According to rev-vdW-DF2, Ir6Al2B in Fm-3m has a theoretical band gap of 0.00 eV.
According to HSE12s, monoclinic WHfSi2 (tungsten hafnium silicide) in P2_1/m has a theoretical band gap of 0.00 eV.
At the HSE level, tetragonal Ca2HSb in P4/nmm shows a theoretical band gap of 0.99 eV.
At the r2SCAN+rVV10+SOC level, trigonal Hg4Mg2STe5 in P3m1 (remark: doubtful: so small a gap may close between the k-points) shows a theoretical band gap of 0.07 eV.
At the GLLB-SC level, rhombohedral BaBi2ZrO6 (barium bismuth zirconium oxide) in R-3 shows a theoretical band gap of 5.16 eV.
According to GW (G₀W₀@r2SCAN), rhombohedral MgZrN2 (magnesium zirconium nitride) in R-3m (-2% equibiaxial strain in (0001)) has a theoretical band gap of 1.65 eV.
At the HSE level, L12 Pd3Pt in Pm-3m shows a theoretical band gap of 0.00 eV.
At the HSE06+D3(BJ) level, SbOF in Pna21 shows a theoretical band gap of 4.67 eV.
According to HISS, cubic Ba-Sr-Pd-Ag compound BaSrPdAg in F-43m has a theoretical band gap of 0.00 eV.
According to rVV10, W2SeSTe2 in P1 has a theoretical band gap of 0.87 eV.
According to BEEF-vdW, cubic CSiY3 in Pm-3m (in the Sc3SiC lattice) has a theoretical band gap of 0.00 eV.
At the r2SCAN-L level, rhombohedral H4OY2 in R-3m shows a theoretical band gap of 1.43 eV.